First-principles data

## α-cristobalite SiO2(101) with 4.9 single silanols per nm², band of the antisymmetric Hf-O stretch of OH bonded to Hf (one mode per cell) at the reacting site before the step Hf-O-H* + Zr(NMe2)4 → Hf-O-Zr(NMe2)3* + HNMe2 (earlier: HfCl4 binds at O-H and loses Cl as HCl, then H2O replaces the grafted group's Cl with OH, releasing HCl (three times)), 1.6 nm² cell
r2SCAN+rVV10 results
remark: not checked against measurements; less sure, as it couples to atoms that were held
integrated IR absorption intensity per cell, polarised along the surface normal: 0.8 km/mol